First-principles data

r2SCAN run on Ru4 Ti5 Zn1 (P4/mmm, #123) finished: avg. Im ε_inter for λ from 800 to 2500 nm = 29
r2SCAN+rVV10 run on Nb1 S1 Se2 (P21/m, #11) finished: avg. Im ε_inter for λ from 800 to 2500 nm = 8.8